Calculated properties

Q: What does r2SCAN on HSE06 geometries give for N on Ge's site in diamond-cubic Ge (Fd-3m) (at the measured lattice, charge 0, spin 1/2, about C3v symmetry, nucleus: Ge with 4 Ge at 2.44 to 2.49 Å, 2.49 Å from the atom with the most spin, mean of 6 alike) (remark: probably depends on the cell's size; sensitive to the k-mesh; rough, as it's sensitive to the k-mesh; the isotropic part lacks core polarization)?
A: The isotropic ⁷³Ge hyperfine constant is -8.06 MHz and the b(⁷³Ge) (hyperfine tensor with A∥ = a + 2b) is -0.66 MHz.

Task: estimate the r2SCAN on HSE06 geometries result for Fe in an interstitial position (Fe_i) in zinc-blende Si0.5Ge0.5 (an ordered alloy, charge 0, spin 1, about Td symmetry, nucleus: Ge with 4 Si at 2.40 Å, 4.8 Å from the atom with the most spin, mean of 4 alike) (remark: the isotropic part lacks core polarization).
Answer: isotropic ⁷³Ge hyperfine constant 3.83 MHz and b(⁷³Ge) (hyperfine tensor with A∥ = a + 2b) -0.08 MHz

Task: estimate the r2SCAN on HSE06 geometries result for a Ge vacancy (V_Ge) in rutile germanium oxide (P4_2/mnm, tetragonal) (charge -3, spin 1/2, about C1 symmetry, nucleus: Ge with 6 O at 1.76 to 1.98 Å, 4.33 Å from the atom with the most spin) (remark: the isotropic part lacks core polarization).
Answer: isotropic ⁷³Ge hyperfine constant 1.64 MHz and b(⁷³Ge) (hyperfine tensor with A∥ = a + 2b) 0.01 MHz